Calculated properties

Formula  Case  Theory  Remark  Calculated change in the band gap on doping (between the host-like band edges) [eV]
F-43m ZnTe host with antimony incorporated at 1.56% of the tellurium lattice positions (2.8×10²⁰ cm⁻³)  ordered doping with neutral centers, lattice parameters constrained to undoped r2SCAN+rVV10 values, excluding spin-orbit coupling  r²SCAN  the same calculation in HSE06 missed its lab check  -0.081
P6_3mc InN with a substitutional O_N concentration of 8.9×10²⁰ cm⁻³ (2.78% of N sites)  periodic dopants in charge state q = 0, undoped lattice parameters from r2SCAN, w/o SOC  TASK on r2SCAN geometries  the same calculation in HSE06 missed its lab check  -0.083
heavily selenium-doped GaAlAs₂ (P-4m2) with 6.25% arsenic-site substitution (1.4×10²¹ cm⁻³)  ordered-alloy model without spin-orbit coupling, periodic arrangement of neutral dopant atoms, undoped bulk r2SCAN cell dimensions  r²SCAN  the same calculation in HSE06 missed its lab check  0.014
rutile GeO2 (P42/mnm) with Nb on 2.08% of the Ge sites (7.5×10²⁰ cm⁻³)  periodic array of neutral dopants, at the undoped r2SCAN lattice, no spin-orbit coupling  TASK on r2SCAN geometries  not checked against measurements; other states lie between the host-like edges  0.114